Calculations on S_Sn in free-standing puckered monolayer SnS with r²SCAN+rVV10 (remark: the same atoms are lower as another defect; such values missed their lab check) yield a transition level above valence band (+2/0) of -0.06 eV, a transition level below conduction band (+2/0) of 1.93 eV and a transition level relative to the vacuum level (+2/0) of -5.01 eV.
Calculations on the production of OCH₂CF₃⁻ plus GaCl₂ by dissociative attachment of a free electron to vapor-phase GaCl₂(OCH₂CF₃) with r²SCAN-D4//ωB97X-D3(BJ) (remark: not checked against measurements) yield a thermochemical threshold energy at 0 K of 1.20 eV.
Calculations on N_O in amorphous In-Ga-Zn-O (In:Ga:Zn = 1:4:1) (O site, d(O–Zn) = 1.96, 1.98 Å, d(O–Ga) = 2.02 Å and d(O–In) = 2.17 Å in the defect-free cell) with HISS (remark: a learned potential made the glass; not checked against measurements, and a related check on crystals missed; one site in one model) yield a reaction energy of filling the O vacancy (negative if favourable) (from ½N2, charge 0 when empty and -1 when filled, Fermi level at the conduction band minimum) of -1.02 eV and a reaction energy of filling the O vacancy (negative if favourable) (from ½N2, charge +2 when empty and -1 when filled, Fermi level at the conduction band minimum) of -2.14 eV.
Calculations on a Hᵢ center in corundum (aluminum(III) oxide) (charge 0, spin 1/2, about S6 symmetry, nucleus: Al with 6 O at 1.85 to 1.98 Å, 2.77 Å from the atom with the most spin, mean of 6 alike) with HSE06 hybrid DFT (remark: this charge is never the stable one; the isotropic part lacks core polarization) yield an isotropic ²⁷Al hyperfine coupling a of -2.52 MHz and an axial ²⁷Al hyperfine coupling b (A∥ = a + 2b) of 0.69 MHz.
With optB88-vdW//rev-vdW-DF2, we obtain for the Ir(111)-mediated cleavage of adsorbed cyclo[CH(O)CHCHCHCH] into surface-bound C5H5 and O fragments (remark: not checked against measurements) a reaction energy (each species adsorbed separately) of -0.40 eV.
Calculations on trichloro(cyclopentadienyl)hafnium adsorbed on β-Si₃N₄(0001) with mixed OH/NH termination (6.0 and 6.0 groups per nm², respectively) (in-plane cell area 1.50 nm²) with rev-vdW-DF2//r²SCAN+rVV10 (remark: not checked against measurements; includes a surface proton's move; the slab has a lower form) yield a molecular adsorption energy (negative if bound) of -0.98 eV.
With r2SCAN meta-GGA, we obtain for a V_O center in argutite (germanium(IV) oxide) (in the q = +2 charge state) (remark: such values missed their lab check) an initial-state Ge 2p binding-energy shift from the perfect crystal (mean over 2 atoms 2.1 Å from the defect's centre) of 1.09 eV, an initial-state Ge 2p binding-energy shift from the perfect crystal (one atom 2.2 Å from the defect's centre) of 0.90 eV, an initial-state O 1s binding-energy shift from the perfect crystal (one atom 2.2 Å from the defect's centre) of 1.32 eV, an initial-state O 1s binding-energy shift from the perfect crystal (mean over 4 atoms 2.6 Å from the defect's centre, the lower in value of 2 sorts there) of 0.82 eV, an initial-state O 1s binding-energy shift from the perfect crystal (mean over 4 atoms 2.6 Å from the defect's centre, the higher in value of 2 sorts there) of 0.90 eV and an initial-state O 1s binding-energy shift from the perfect crystal (mean over 2 atoms 2.9 Å from the defect's centre) of 0.75 eV.
With transition-state theory on rev-vdW-DF2//r²SCAN+rVV10, we obtain for the etch step *Ga + *OH + HF(g) → *Ga-F + H2O(g) (HF turning OH into H2O) on (101̄0) surface of GaN with one OH bonded to each outermost gallium atom and one H to each outermost nitrogen atom (A_cell = 0.99 nm²) (remark: not checked against measurements; the products lie above the transition state) a log10 of the rate of crossing the barrier in s⁻¹ (from the gas at 1 Torr, per free site, 600 °C) of 4.9, a log10 of the rate constant of crossing the barrier in s⁻¹ (from the adsorbed state, 25 °C) of 8.7, a log10 of the rate constant of crossing the barrier in s⁻¹ (from the adsorbed state, 250 °C) of 10.2 and a log10 of the rate constant of crossing the barrier in s⁻¹ (from the adsorbed state, 600 °C) of 11.0.
Calculations on polar orthorhombic (Pca21) Hf0.75Zr0.25O2 with Ba on 3.12% of the cation sites and compensating vacancies on 1.56% of the O sites (stress-free, one quasi-random Hf23Zr8BaO63 cell) with DFT-LDA yield a mean static permittivity (at fixed strain) of 22.2, a static permittivity along the long axis a (at fixed strain) of 20.0, a static permittivity along b (at fixed strain) of 23.6 and a static permittivity along the polar axis c (at fixed strain) of 23.0.
Calculations on the fcc Rh(111)/B (12.4 atoms/nm²)/fcc Rh(111) interface (listed bottom first, close-packed rows parallel across the junction, the two leads twinned) with r2SCAN meta-GGA (remark: an idealized interface) yield a mean Bader charge of the interlayer's B atoms of 0.30 e and a shortest B-Rh distance of 2.09 Å.
With ωB97M-V//ωB97X-D3(BJ), we obtain for the gas-phase dissociative electron attachment e⁻ + Ga(acac)2 → Ga(acac) + acac⁻ (acac: acetylacetonato) (remark: not checked against measurements) a thermochemical threshold energy at 0 K of -0.92 eV.
With PBE0-D3(BJ)//ωB97X-D3(BJ), we obtain for the Si⁻ + S channel of DEA to gaseous SiS (remark: not checked against measurements) a thermochemical threshold energy at 0 K of 4.72 eV.
Calculations on the reaction CHCCCHCC* → CCCHCC* + CH* on Ru(10-11) with rev-vdW-DF2 (remark: this method missed its lab check; no saddle, as the path falls straight to the products) yield an energy of the proposed path's top above the adsorbed reactant of 1.01 eV.
With r²SCAN+rVV10, we obtain for the reaction Hf(NEtMe)4 → Hf(NEtMe)3* + NEtMe* (dissociative adsorption) on bare α-quartz SiO2(0001), closed by siloxane bridges (1.44 nm² cell) a Hf-O distance at the transition state (a bond that the reaction forms) of 2.05 Å, a N-Si distance at the transition state (a bond that the reaction forms) of 1.73 Å, a Hf-N distance at the transition state (a bond that the reaction breaks) of 3.88 Å, a O-Si distance at the transition state (a bond that the reaction breaks) of 2.68 Å and a lower bound on the transition state's imaginary frequency of 37 cm-1.
Calculations on Ca-substituted InGaZnO₄ (R3m, 11.1% of the Zn sublattice, 1.4×10²¹ cm⁻³) (non-SOC calculation, crystal with distinct Ga and Zn layers, ordered array of charge-neutral dopants, undoped lattice constants from r2SCAN) with r2SCAN meta-GGA (remark: not checked against measurements) yield a dopant scattering potential for electrons (rms matrix element times cell volume, between states 0.73 Å⁻¹ apart and 1.51 eV from the band edge) of 23 eV Å³.
Calculations on a B_Se center in As1 Ge1 Se1 (Pnna) with DD-RSH-CAM yield an emission width at 300 K (hole capture at charge -1) of 0.25 eV.
With HSE06 ΔSCF on r²SCAN geometries, we obtain for an O atom (neighbours Zn at 2.02 Å (which has 3 O), In at 2.19 Å (6 O), In at 2.22 Å (5 O), In at 2.24 Å (6 O); 3.19 Å from the defect) at interstitial H (charge -1; as H on metal; nearest metals Zn at 1.6 Å, Ga at 1.8 Å, In at 3.0 Å, Zn at 3.5 Å and In at 3.5 Å) in amorphous multicomponent oxide with In, Ga and Zn cations in a mole ratio of 2:1:2 (remark: not checked against measurements; a learned potential made the glass; usually not the lowest form at this charge; includes a lasting rearrangement of the glass; without the cell's charged background, about 0.2 eV higher per unit of positive charge) a core-level O 1s binding-energy shift (relative to its element's mean in the defect-free film) of 0.11 eV.
Calculations on the reaction MoO2Br2 → MoO2Br* + Br* on clean (100) surface of TiN (in-plane cell area 1.16 nm²) with r²SCAN+rVV10 (remark: this method missed its lab check on barriers) yield an activation barrier (from the adsorbed state) of 0.67 eV and a transition-state energy (relative to the separated reactants) of -4.20 eV.
With LAK on r²SCAN geometries, we obtain for an O atom (bonded to 1 In and 2 Ga at 1.81 to 2.15 Å) in low-density non-crystalline InGaZnO₄ (mass density 5.53 g/cm³) (no defects, quench #5) (remark: such values missed their lab check; a learned potential made the glass) a quadrupole coupling C_Q of ¹⁷O of 5.17 MHz.
Calculations on a surface Mo atom (bonded to 10 Mo, and to C and Mo of the adsorbate; 0.1 Å above the adsorbate-free surface's top heavy atom) beside intact adsorbed Mo(C6H6)2 on bare Mo(110) (coverage 0.89 per nm²) with PBEsol ΔSCF on r²SCAN+rVV10 geometries (remark: its lab check passed, but had no case like this; partly dissociated, with a bond stretched by over 18%; at best metastable, as a reacted form is lower) yield a core-level Mo 3d5/2 binding energy (from the Fermi level, calibrated to one measured line) of 227.85 eV and a core-level Mo 3d5/2 binding-energy shift (relative to the substrate's own line) of -0.04 eV.
With transition-state theory on rev-vdW-DF2//r²SCAN+rVV10, we obtain for the reaction OH* + BuSH → SBu* + H2O (BuSH = butanethiol) on wurtzite CoO(0001) with 5.7 bridging OH per nm² (a model of cobalt's native oxide) (1.40 nm² cell, gas at 10 Pa) (remark: this method missed its lab check on sticking probabilities; includes a rearrangement of the surface; this method nearly closes the oxide's gap) a log10 of the net rate per site in s⁻¹, ignoring competing reactions (150 °C) of 4.4, a log10 of the net rate per site in s⁻¹, ignoring competing reactions (250 °C) of 4.4, a log10 of the net rate per site in s⁻¹, ignoring competing reactions (350 °C) of 4.3 and a log10 of the net rate per site in s⁻¹, ignoring competing reactions (450 °C) of 4.3.
Calculations on gaseous IrO2Cl (name: chlorodioxoiridium) with binary-encounter-Bethe (BEB) theory on Hartree-Fock orbitals with an ωB97M-V threshold (remark: not checked against measurements; its ionization threshold is unsure; Hartree-Fock's electronic state may differ from DFT's) yield a total electron-impact ionization cross section at 100 eV of 9.37 Å², a total electron-impact ionization cross section at 200 eV of 7.94 Å², a total electron-impact ionization cross section at 500 eV of 4.92 Å² and a total electron-impact ionization cross section at 1000 eV of 3.05 Å².
Calculations on the initial uptake of tetrakis(dimethylamido)hafnium after the inhibitor acetic acid (100 Pa; a full layer wherever it stays) on bare W(110) versus β-Si3N4(0001) with 6.0 OH and 6.0 NH per nm² (precursor at 10 Pa) with transition-state theory on optB88-vdW//r²SCAN+rVV10 (no better than guessing on published processes) (remark: r2SCAN+rVV10 missed its lab check on sticking probabilities; first steps on ideal surfaces, not a film's selectivity; the slab has a lower form; this approach missed its lab check on selectivity; uptake on W(110) is rough) yield a log10 of the uptake rate on W(110) over that on hydroxylated Si3N4 (150 °C) of -34.4, a log10 of the uptake rate on W(110) over that on hydroxylated Si3N4 (250 °C) of -29.9 and a log10 of the uptake rate on W(110) over that on hydroxylated Si3N4 (350 °C) of -26.8.
Calculations on an interstitial K in porous organosilicate glass (SiCOH) (methyl:Si ratio 2:3) (q = +1, mean over supercells) with r²SCAN+rVV10 on r²SCAN geometries (remark: not checked against measurements; the glass is a bond-switching model) yield a barrier to migrate 10 Å from its lowest site of 0.60 eV.